DFT results

With r²SCAN, we obtain for orthorhombic FeMn2B2 (Cmmm, #65) a density of 6.96 g/cm³, an energy above competing phases of 102 meV/atom, a cohesive energy of 4.97 eV/atom and a states at Fermi level of 0.39 per eV per atom.